Ir(Cu) Σ11 (113)/[1-10] symmetric tilt grain boundary, fcc Ir host with Cu at the boundary (one solute per 0.86 nm² of boundary area) was studied in RPBE (remark: the same calculation in r2SCAN missed its lab check), where its segregation energy at the preferred site with respect to the substitutional position in bulk Ir (negative = exothermic) equals -0.21 eV.